Simulation summary

Calculations on Nb4Ge3Sn (space group Pm) with r²SCAN yield an average of the 4 shortest interatomic distances from the Nb site of 2.766 Å.